We ran r2SCAN + Boltzmann transport with a constant relaxation time on Ga₂Li₃ in R3̄m, No. 166 (structure optimized with r2SCAN) (remark: this method missed its lab check on Hall coefficients for a constant mean free path) and found that its ordinary low-field Hall coefficient RH for B ∥ a at 295 K (negative for electrons) is 1.48 ×10⁻¹⁰ m³/C, its ordinary weak-field Hall coefficient at 295 K with the field along the c axis (negative for electron-like carriers) is 6.08 ×10⁻¹⁰ m³/C and its ordinary Hall effect (OHE) coefficient averaged over orientations at 295 K (weak field, negative for electrons) is 3.02 ×10⁻¹⁰ m³/C.

When CdAg₂Mg in Fm3̄m, No. 225 (structure optimized with r2SCAN) is calculated with r2SCAN with spin–orbit coupling + Boltzmann transport with a constant mean free path (remark: the same calculation in r2SCAN missed its lab check), the ordinary Hall coefficient for ωcτ ≪ 1 at 295 K (RH < 0 for electrons) is 0.599 ×10⁻¹⁰ m³/C.

We ran r2SCAN with spin–orbit coupling + Boltzmann transport with a constant mean free path on IrLaP in I4₁md, No. 109 (structure optimized with r2SCAN) (remark: the same calculation in r2SCAN missed its lab check; a component's sign depends on the scattering that is assumed) and found that its ordinary low-field Hall coefficient RH for B ∥ a at 295 K (negative for electrons) is 3.05 ×10⁻¹⁰ m³/C, its ordinary weak-field Hall coefficient at 295 K with the field along the c axis (negative for electron-like carriers) is 0.484 ×10⁻¹⁰ m³/C and its ordinary Hall effect (OHE) coefficient averaged over orientations at 295 K (weak field, negative for electrons) is 2.19 ×10⁻¹⁰ m³/C.

When Ga₇Cs in R3̄m, No. 166 (structure optimized with r2SCAN) is calculated with PBEsol + Boltzmann transport with a constant mean free path (remark: the same calculation in r2SCAN missed its lab check; a component's sign depends on the scattering that is assumed; so anisotropic that a polycrystal's value can lie far from the mean), the ordinary low-field Hall coefficient RH for B ∥ a at 295 K (negative for electrons) is -58.0 ×10⁻¹⁰ m³/C, the ordinary weak-field Hall coefficient at 295 K with the field along the c axis (negative for electron-like carriers) is -11.7 ×10⁻¹⁰ m³/C and the ordinary Hall effect (OHE) coefficient averaged over orientations at 295 K (weak field, negative for electrons) is -42.6 ×10⁻¹⁰ m³/C.

We ran r2SCAN + Boltzmann transport with a constant relaxation time on Al₂YSi₂ in P3̄m1, No. 164 (structure optimized with r2SCAN) (remark: this method missed its lab check on Hall coefficients for a constant mean free path; so anisotropic that a polycrystal's value can lie far from the mean) and found that its ordinary low-field Hall coefficient RH for B ∥ a at 295 K (negative for electrons) is -1.71 ×10⁻¹⁰ m³/C, its ordinary weak-field Hall coefficient at 295 K with the field along the c axis (negative for electron-like carriers) is -2.09 ×10⁻¹⁰ m³/C and its ordinary Hall effect (OHE) coefficient averaged over orientations at 295 K (weak field, negative for electrons) is -1.83 ×10⁻¹⁰ m³/C.

When zirconium thallium carbide MAX phase (structure optimized with r2SCAN) is calculated with r2SCAN + Boltzmann transport with a constant relaxation time (remark: this method missed its lab check on Hall coefficients for a constant mean free path; so anisotropic that a polycrystal's value can lie far from the mean), the ordinary low-field Hall coefficient RH for B ∥ a at 295 K (negative for electrons) is 10.4 ×10⁻¹⁰ m³/C, the ordinary weak-field Hall coefficient at 295 K with the field along the c axis (negative for electron-like carriers) is 2.81 ×10⁻¹⁰ m³/C and the ordinary Hall effect (OHE) coefficient averaged over orientations at 295 K (weak field, negative for electrons) is 7.88 ×10⁻¹⁰ m³/C.

We ran PBEsol + Boltzmann transport with a constant mean free path on Ga₂PdLi in Fm3̄m, No. 225 (structure optimized with r2SCAN) (remark: the same calculation in r2SCAN missed its lab check) and found that its ordinary Hall coefficient for ωcτ ≪ 1 at 295 K (RH < 0 for electrons) is 0.803 ×10⁻¹⁰ m³/C.

We ran PBEsol + Boltzmann transport with a constant relaxation time on Ir₂BaP₂ in I4/mmm, No. 139 (structure optimized with r2SCAN) (remark: the same calculation in r2SCAN missed its lab check on Hall coefficients for a constant mean free path; a component's sign depends on the scattering that is assumed) and found that its ordinary low-field Hall coefficient RH for B ∥ a at 295 K (negative for electrons) is 0.293 ×10⁻¹⁰ m³/C, its ordinary weak-field Hall coefficient at 295 K with the field along the c axis (negative for electron-like carriers) is -0.756 ×10⁻¹⁰ m³/C and its ordinary Hall effect (OHE) coefficient averaged over orientations at 295 K (weak field, negative for electrons) is -0.056 ×10⁻¹⁰ m³/C.

We ran r2SCAN + Boltzmann transport with electron-phonon scattering on CsCl-type RuZr (remark: this method missed its lab check on Hall coefficients for a constant mean free path) and found that its ordinary Hall coefficient for ωcτ ≪ 1 at 295 K (RH < 0 for electrons) is 10.4 ×10⁻¹⁰ m³/C and its μ_Hall (T = 295 K, e-ph scattering only) is 170 cm²/(V s).

When Be₂Ta₃ in P4/mbm, No. 127 (structure optimized with r2SCAN) is calculated with r2SCAN + Boltzmann transport with a constant relaxation time (remark: this method missed its lab check on Hall coefficients for a constant mean free path), the ordinary low-field Hall coefficient RH for B ∥ a at 295 K (negative for electrons) is 0.395 ×10⁻¹⁰ m³/C, the ordinary weak-field Hall coefficient at 295 K with the field along the c axis (negative for electron-like carriers) is 1.90 ×10⁻¹⁰ m³/C and the ordinary Hall effect (OHE) coefficient averaged over orientations at 295 K (weak field, negative for electrons) is 0.896 ×10⁻¹⁰ m³/C.

We ran PBEsol + Boltzmann transport with a constant mean free path on Ru₇Sc₄Ge₆ in Im3̄m, No. 229 (structure optimized with r2SCAN) (remark: the same calculation in r2SCAN missed its lab check; the mean Hall coefficient's sign depends on the scattering that is assumed) and found that its ordinary Hall coefficient for ωcτ ≪ 1 at 295 K (RH < 0 for electrons) is 0.493 ×10⁻¹⁰ m³/C.

We ran PBEsol + Boltzmann transport with a constant relaxation time on Tl₂Pt₃ in P6₃/mmc, No. 194 (structure optimized with r2SCAN) (remark: the same calculation in r2SCAN missed its lab check on Hall coefficients for a constant mean free path; the mean Hall coefficient's sign depends on the scattering that is assumed) and found that its ordinary low-field Hall coefficient RH for B ∥ a at 295 K (negative for electrons) is -19.4 ×10⁻¹⁰ m³/C, its ordinary weak-field Hall coefficient at 295 K with the field along the c axis (negative for electron-like carriers) is 69.1 ×10⁻¹⁰ m³/C and its ordinary Hall effect (OHE) coefficient averaged over orientations at 295 K (weak field, negative for electrons) is 10.1 ×10⁻¹⁰ m³/C.

We ran HSE06 + Boltzmann transport with a constant mean free path on CsCl-type CdAg (structure optimized with r2SCAN) (remark: the same calculation in r2SCAN missed its lab check; the lattice has imaginary phonons at 295 K in one or more functionals; the mean Hall coefficient's sign depends on the scattering that is assumed) and found that its ordinary Hall coefficient for ωcτ ≪ 1 at 295 K (RH < 0 for electrons) is 0.558 ×10⁻¹⁰ m³/C.

We ran r2SCAN with spin–orbit coupling + Boltzmann transport with a constant mean free path on AuLi₂Ge in F4̄3m, No. 216 (structure optimized with r2SCAN) (remark: the same calculation in r2SCAN missed its lab check) and found that its ordinary Hall coefficient for ωcτ ≪ 1 at 295 K (RH < 0 for electrons) is 2.15 ×10⁻¹⁰ m³/C.

When Al₃Zr₃C₅ in P6₃/mmc, No. 194 (structure optimized with r2SCAN) is calculated with HSE06 + Boltzmann transport with a constant relaxation time (remark: the same calculation in r2SCAN missed its lab check on Hall coefficients for a constant mean free path; so anisotropic that a polycrystal's value can lie far from the mean; numerically unsure, as it hardly conducts in one direction), the ordinary low-field Hall coefficient RH for B ∥ a at 295 K (negative for electrons) is -6.34 ×10⁻¹⁰ m³/C, the ordinary weak-field Hall coefficient at 295 K with the field along the c axis (negative for electron-like carriers) is -5.26 ×10⁻¹⁰ m³/C and the ordinary Hall effect (OHE) coefficient averaged over orientations at 295 K (weak field, negative for electrons) is -5.98 ×10⁻¹⁰ m³/C.

When B32 ZnLi (structure optimized with r2SCAN) is calculated with LAK + Boltzmann transport with a constant mean free path (remark: the same calculation in r2SCAN missed its lab check), the ordinary Hall coefficient for ωcτ ≪ 1 at 295 K (RH < 0 for electrons) is 0.522 ×10⁻¹⁰ m³/C.

When LuNi4As2 in P42/mnm (r2SCAN structure) is calculated with r2SCAN with spin–orbit coupling + Boltzmann transport with a constant mean free path (remark: the same calculation in r2SCAN missed its lab check; the mean Hall coefficient's sign depends on the scattering that is assumed; so anisotropic that a polycrystal's value can lie far from the mean), the ordinary low-field Hall coefficient RH for B ∥ a at 295 K (negative for electrons) is -2.74 ×10⁻¹⁰ m³/C, the ordinary weak-field Hall coefficient at 295 K with the field along the c axis (negative for electron-like carriers) is -0.369 ×10⁻¹⁰ m³/C and the ordinary Hall effect (OHE) coefficient averaged over orientations at 295 K (weak field, negative for electrons) is -1.95 ×10⁻¹⁰ m³/C.

We ran LAK + Boltzmann transport with a constant mean free path on base-centered orthorhombic (BCO) nitinol (DFT-r2SCAN optimised structure, a0 < c0 < b0) (remark: the same calculation in r2SCAN missed its lab check) and found that its ordinary low-field Hall coefficient RH for B ∥ a at 295 K (negative for electrons) is -3.16 ×10⁻¹⁰ m³/C, its low-field ordinary Hall constant at 295 K for a field applied along the b direction (positive if hole-like) is 0.452 ×10⁻¹⁰ m³/C, its ordinary weak-field Hall coefficient at 295 K with the field along the c axis (negative for electron-like carriers) is -2.86 ×10⁻¹⁰ m³/C and its ordinary Hall effect (OHE) coefficient averaged over orientations at 295 K (weak field, negative for electrons) is -1.85 ×10⁻¹⁰ m³/C.

We ran PBEsol + Boltzmann transport with a constant relaxation time on Nb₃AsTe₃ in P6₃/m, No. 176 (structure optimized with r2SCAN) (remark: the same calculation in r2SCAN missed its lab check on Hall coefficients for a constant mean free path; so anisotropic that a polycrystal's value can lie far from the mean) and found that its ordinary low-field Hall coefficient RH for B ∥ a at 295 K (negative for electrons) is -27.0 ×10⁻¹⁰ m³/C, its ordinary weak-field Hall coefficient at 295 K with the field along the c axis (negative for electron-like carriers) is -20.0 ×10⁻¹⁰ m³/C and its ordinary Hall effect (OHE) coefficient averaged over orientations at 295 K (weak field, negative for electrons) is -24.7 ×10⁻¹⁰ m³/C.

When OsZrGe in P6̄2m, No. 189 (structure optimized with r2SCAN) is calculated with r2SCAN + Boltzmann transport with a constant mean free path (remark: this method missed its lab check; a component's sign depends on the scattering that is assumed; so anisotropic that a polycrystal's value can lie far from the mean), the ordinary low-field Hall coefficient RH for B ∥ a at 295 K (negative for electrons) is -1.18 ×10⁻¹⁰ m³/C, the ordinary weak-field Hall coefficient at 295 K with the field along the c axis (negative for electron-like carriers) is -15.0 ×10⁻¹⁰ m³/C and the ordinary Hall effect (OHE) coefficient averaged over orientations at 295 K (weak field, negative for electrons) is -5.80 ×10⁻¹⁰ m³/C.

When PtZrSi in Pnma, No. 62 (at the r2SCAN equilibrium geometry, lattice constants ordered b < a < c) is calculated with LAK + Boltzmann transport with a constant relaxation time (remark: the same calculation in r2SCAN missed its lab check on Hall coefficients for a constant mean free path; the mean Hall coefficient's sign depends on the scattering that is assumed), the ordinary low-field Hall coefficient RH for B ∥ a at 295 K (negative for electrons) is -189 ×10⁻¹⁰ m³/C, the low-field ordinary Hall constant at 295 K for a field applied along the b direction (positive if hole-like) is 40.7 ×10⁻¹⁰ m³/C, the ordinary weak-field Hall coefficient at 295 K with the field along the c axis (negative for electron-like carriers) is 34.3 ×10⁻¹⁰ m³/C and the ordinary Hall effect (OHE) coefficient averaged over orientations at 295 K (weak field, negative for electrons) is -38.0 ×10⁻¹⁰ m³/C.

We ran LAK + Boltzmann transport with a constant mean free path on Bi₂Pd₂Ba in P2₁/m, No. 11 (at the r2SCAN equilibrium geometry, lattice constants ordered b < a < c) (remark: the same calculation in r2SCAN missed its lab check; without dispersion, so weakly bound layers or chains may lie too far apart; so anisotropic that a polycrystal's value can lie far from the mean) and found that its ordinary Hall effect (OHE) coefficient averaged over orientations at 295 K (weak field, negative for electrons) is 0.380 ×10⁻¹⁰ m³/C.

When LuZn12 in I4/mmm (r2SCAN structure) is calculated with PBEsol + Boltzmann transport with a constant relaxation time (remark: the same calculation in r2SCAN missed its lab check on Hall coefficients for a constant mean free path; the mean Hall coefficient's sign depends on the scattering that is assumed), the ordinary low-field Hall coefficient RH for B ∥ a at 295 K (negative for electrons) is -2.03 ×10⁻¹⁰ m³/C, the ordinary weak-field Hall coefficient at 295 K with the field along the c axis (negative for electron-like carriers) is 1.16 ×10⁻¹⁰ m³/C and the ordinary Hall effect (OHE) coefficient averaged over orientations at 295 K (weak field, negative for electrons) is -0.968 ×10⁻¹⁰ m³/C.

We ran HSE06 + Boltzmann transport with a constant relaxation time on MnP-type iridium monosilicide in Pnma, No. 62 (at the r2SCAN equilibrium geometry, lattice constants ordered b < a < c) (remark: the same calculation in r2SCAN missed its lab check on Hall coefficients for a constant mean free path; the lattice has imaginary phonons at 295 K in one or more functionals; so anisotropic that a polycrystal's value can lie far from the mean) and found that its ordinary low-field Hall coefficient RH for B ∥ a at 295 K (negative for electrons) is 5.44 ×10⁻¹⁰ m³/C, its low-field ordinary Hall constant at 295 K for a field applied along the b direction (positive if hole-like) is 4.48 ×10⁻¹⁰ m³/C, its ordinary weak-field Hall coefficient at 295 K with the field along the c axis (negative for electron-like carriers) is 3.97 ×10⁻¹⁰ m³/C and its ordinary Hall effect (OHE) coefficient averaged over orientations at 295 K (weak field, negative for electrons) is 4.63 ×10⁻¹⁰ m³/C.